Simulation summary

Compound; Symmetry; Case; Method; Result
orthorhombic W₂MoSi₆; No. 21; +4.5% uniaxial strain along [100]; GGA-PBE; "strain energy E_s 27.83 meV/atom; uniaxial stress (tension positive) 13.85 GPa"
PdAu; Pm-3m; on the lattice of PdCu; GGA-PBE; theoretical bandgap energy 0.00 eV